Calculated properties

When Si-doped antipolar orthorhombic Pbca Hf$_{0.5}$Zr$_{0.5}$O$_{2}$ with 6.25% of the cation sites occupied by Si (polar-phase (111) in-plane lattice, ε$_{∥}$ = +1%, this phase in its lowest-energy epitaxial orientation, single quasirandom Hf$_{15}$Zr$_{15}$Si$_{2}$O$_{64}$ supercell) is calculated with r²SCAN+rVV10 (remark: not checked against measurements), the shortest edge length of the pseudo-cubic unit cell is 5.040 Å, the pseudocubic lattice parameter b$_{pc}$, with a$_{pc}$ ≤ b$_{pc}$ ≤ c$_{pc}$ is 5.078 Å and the longest pseudocubic lattice constant is 5.238 Å.
When t-phase ZrO$_{2}$ (P42/nmc) with 6.25% In (cation-site basis) and 1.56% compensating O vacancies (O-site basis) (polar-phase (001) in-plane lattice, ε$_{∥}$ = 0%, this phase in its lowest-energy epitaxial orientation, single quasirandom Zr$_{30}$In$_{2}$O$_{63}$ supercell) is calculated with r²SCAN+rVV10 (remark: not checked against measurements), the shortest edge length of the pseudo-cubic unit cell is 5.069 Å, the pseudocubic lattice parameter b$_{pc}$, with a$_{pc}$ ≤ b$_{pc}$ ≤ c$_{pc}$ is 5.082 Å and the longest pseudocubic lattice constant is 5.269 Å.
When Ge-doped antipolar orthorhombic Pbca ZrO$_{2}$ with 6.25% of the cation sites occupied by Ge (polar-phase (001) in-plane lattice, ε$_{∥}$ = -3%, this phase in its lowest-energy epitaxial orientation, single quasirandom Zr$_{30}$Ge$_{2}$O$_{64}$ supercell) is calculated with PBEsol (remark: not checked against measurements), the shortest edge length of the pseudo-cubic unit cell is 4.882 Å, the pseudocubic lattice parameter b$_{pc}$, with a$_{pc}$ ≤ b$_{pc}$ ≤ c$_{pc}$ is 5.121 Å and the longest pseudocubic lattice constant is 5.254 Å.
We ran PBEsol on gadolinium-doped ZrO$_{2}$, monoclinic P21/c polymorph, 6.25% cation-site substitution, 1.56% of O sites vacant as compensation (unstressed, disorder represented by a single Zr$_{30}$Gd$_{2}$O$_{63}$ quasirandom cell) (remark: not checked against measurements) and found that its shortest edge length of the pseudo-cubic unit cell is 5.168 Å, its pseudocubic lattice parameter b$_{pc}$, with a$_{pc}$ ≤ b$_{pc}$ ≤ c$_{pc}$ is 5.218 Å and its longest pseudocubic lattice constant is 5.327 Å.
We ran LDA on calcium-doped HfO$_{2}$ in the polar Pca2_1 phase, Ca on 3.12% of cation sites with compensating V_O on 1.56% of O sites (polar-phase (111) in-plane lattice, ε$_{∥}$ = -2%, this phase in its lowest-energy epitaxial orientation, single quasirandom Hf$_{31}$CaO$_{63}$ supercell) (remark: not checked against measurements) and found that its shortest edge length of the pseudo-cubic unit cell is 4.949 Å, its pseudocubic lattice parameter b$_{pc}$, with a$_{pc}$ ≤ b$_{pc}$ ≤ c$_{pc}$ is 4.986 Å and its longest pseudocubic lattice constant is 5.141 Å.
We ran r²SCAN on antipolar o-ZrO$_{2}$ (Pbca) with 3.12% Ni cation substitution compensated by 1.56% vacancies on the O sublattice (unstressed, disorder represented by a single Zr$_{31}$NiO$_{63}$ quasirandom cell) (remark: not checked against measurements) and found that its shortest edge length of the pseudo-cubic unit cell is 5.042 Å, its pseudocubic lattice parameter b$_{pc}$, with a$_{pc}$ ≤ b$_{pc}$ ≤ c$_{pc}$ is 5.110 Å and its longest pseudocubic lattice constant is 5.263 Å.
We ran LDA on monoclinic (P21/c) ZrO2 with Y on 6.25% of the cation sites, compensating vacancies on 1.56% of the O sites and uncompensated vacancies on 3.12% of the O sites (stress-free, one quasi-random Zr30Y2O61 cell) (remark: not checked against measurements) and found that its shortest edge length of the pseudo-cubic unit cell is 5.117 Å, its pseudocubic lattice parameter b$_{pc}$, with a$_{pc}$ ≤ b$_{pc}$ ≤ c$_{pc}$ is 5.179 Å and its longest pseudocubic lattice constant is 5.251 Å.
We ran HSE06 on strontium-doped Hf$_{0.5}$Zr$_{0.5}$O$_{2}$, monoclinic P21/c polymorph, 6.25% cation-site substitution, 3.12% of O sites vacant as compensation (unstressed, disorder represented by a single Hf$_{15}$Zr$_{15}$Sr$_{2}$O$_{62}$ quasirandom cell) (remark: not checked against measurements) and found that its shortest edge length of the pseudo-cubic unit cell is 5.148 Å, its pseudocubic lattice parameter b$_{pc}$, with a$_{pc}$ ≤ b$_{pc}$ ≤ c$_{pc}$ is 5.228 Å and its longest pseudocubic lattice constant is 5.327 Å.
When t-ZrO$_{2}$ (space group P42/nmc) co-doped with 12.5% La and 6.25% Ti on cation sites plus 3.12% compensating V_O per O site (unstressed, disorder represented by a single Zr$_{26}$La$_{4}$Ti$_{2}$O$_{62}$ quasirandom cell) is calculated with HSE06 (remark: not checked against measurements; the tetragonal cell is distorted, and is tetragonal only on average), the shortest edge length of the pseudo-cubic unit cell is 5.147 Å, the pseudocubic lattice parameter b$_{pc}$, with a$_{pc}$ ≤ b$_{pc}$ ≤ c$_{pc}$ is 5.182 Å and the longest pseudocubic lattice constant is 5.189 Å.
We ran PBEsol on antipolar orthorhombic ZrO$_{2}$ (space group Pbca) in which gallium substitutes for 12.5% of the cations and fluorine for 6.25% of the anions (unstressed, disorder represented by a single Zr$_{28}$Ga$_{4}$O$_{60}$F$_{4}$ quasirandom cell) (remark: not checked against measurements) and found that its shortest edge length of the pseudo-cubic unit cell is 5.012 Å, its pseudocubic lattice parameter b$_{pc}$, with a$_{pc}$ ≤ b$_{pc}$ ≤ c$_{pc}$ is 5.067 Å and its longest pseudocubic lattice constant is 5.234 Å.
When antipolar o-Hf$_{0.5}$Zr$_{0.5}$O$_{2}$ (Pbca) with 6.25% Al cation substitution compensated by 1.56% vacancies on the O sublattice (unstressed, disorder represented by a single Hf$_{15}$Zr$_{15}$Al$_{2}$O$_{63}$ quasirandom cell) is calculated with PBEsol (remark: not checked against measurements), the shortest edge length of the pseudo-cubic unit cell is 4.993 Å, the pseudocubic lattice parameter b$_{pc}$, with a$_{pc}$ ≤ b$_{pc}$ ≤ c$_{pc}$ is 5.052 Å and the longest pseudocubic lattice constant is 5.205 Å.
When P21/c-phase Hf$_{0.5}$Zr$_{0.5}$O$_{2}$ with 6.25% of cation sites Al, 3.12% of cation sites Si and 1.56% of O sites vacant to compensate charge (unstressed, disorder represented by a single Zr$_{15}$Hf$_{14}$Al$_{2}$SiO$_{63}$ quasirandom cell) is calculated with r²SCAN (remark: not checked against measurements), the shortest edge length of the pseudo-cubic unit cell is 5.123 Å, the pseudocubic lattice parameter b$_{pc}$, with a$_{pc}$ ≤ b$_{pc}$ ≤ c$_{pc}$ is 5.134 Å and the longest pseudocubic lattice constant is 5.337 Å.